Calculated properties

Compound  Symmetry  Case  measured  Method  Remark  E_vac − EF [eV]
lautite (CuAsS)  #62  (010) facet, film 7.5 angstroms in thickness  -  PBE+D3(BJ)  -  5.03
LaY  P3m1  (11-20) surface, 3.7 Å film  -  DFT (r2SCAN)  doubtful: this method may have relaxed the cell to another structure than the given one  2.62
hexagonal Ni3Sn  #194  (10-10) facet, film 9.1 angstroms in thickness  -  DFT (LDA)  -  4.65
rhombohedral MnCu  #166  (10-10) facet, film 5.6 angstroms in thickness  -  DFT-PBEsol  doubtful  4.83
monoclinic Au6Ag  #12  (001) facet, film 19.1 angstroms in thickness  -  PBE+D3  -  5.05
trigonal Te  P3121  (0001) surface, 4.0 Å film  Te (A8, P3121): work function = 4.73 eV (thermionic)  hybrid DFT (HSE06)  -  4.30
hexagonal WP  #186  (10-10) facet, film 10.4 angstroms in thickness  -  DFT-PBEsol  -  4.82
orthorhombic CoPdGe2  #31  (100) facet, film 10.2 angstroms in thickness  -  DFT-PBE  -  4.46